Computed values

We ran r²SCAN on r²SCAN+rVV10 geometries on 2H-WSe2 (P63/mmc) with Fe on 4.17% of the W sites (6.7×10²⁰ cm⁻³) (bulk layered crystal, periodic array of neutral dopants, at the undoped r2SCAN+rVV10 lattice, site symmetry -6m2, no spin-orbit coupling) (remark: not checked against measurements; another form is close in energy, and other methods may prefer it; the valence band edge is ill-defined) and found that its mean energy of the lowest minority-spin Fe d level in the conduction band above the valence band edge is 1.36 eV, its minimum energy of the lowest spin-minority Fe d level in the CB, measured from the valence band maximum is 1.17 eV, its E$_{top}$ − E$_{VBM}$ of the lowest minority-spin Fe d resonance in the conduction band is 1.57 eV, its occupancy of the lowest Fe d level in the conduction band, minority spin is 0.0 % and its PDOS weight on Fe of the lowest minority-spin Fe-d conduction-band level is 50 %.